DFT results

formula; space group; functional; formation enthalpy [eV per atom]
InTlF6; #148; mBEEF; -2.32
Sn3Ge2SiN8; #160; DFT-PBEsol; -0.07